First-principles data

| formula | case | method | remark | lowest principal component of the activation elastic dipole tensor, transition state minus the orientation average of the ground state (positive if the crystal expands) [eV] | middle principal value of the elastic dipole difference between the transition state and the orientational average of the ground state, positive for expansion [eV] | max. principal value of the migration dipole tensor, transition state minus orientational average of the ground state (> 0 for expansion) [eV] |
|---|---|---|---|---|---|---|
| fluorite-type nickel disilicide | diffusion of the P_Si-Va_Si complex, path: the lowest for long-range travel | RPBE | not checked against measurements | 0.7 | 1.7 | 4.1 |